Cs4Pt3S5 [R-3c] by HSE06 → calculated smallest valence-to-conduction band separation at the same k-point 2.82 eV
SnF3 [P42/mcm] by HSE06 → calculated smallest valence-to-conduction band separation at the same k-point 4.04 eV, calculated electronic band gap Eg with SOC included 4.03 eV